Computed values

Q: What does LDA give for Pt2CuZn (space group #225)?
A: The density of states within about 0.2 eV of the Fermi level is 0.168 states/eV per atom and the mean Fermi velocity is 9.981 10⁵ m/s.

Q: What does HSE12 give for MoSi2-type Cr2Al (uniaxial [100] strain of +2%, laterally clamped)?
A: The density of states within about 0.2 eV of the Fermi level is 0.382 states/eV per atom, the mean Fermi velocity is 5.723 10⁵ m/s, the energy relative to the unstrained cell is 6.369 meV/atom and the uniaxial stress, positive in tension is 8.117 GPa.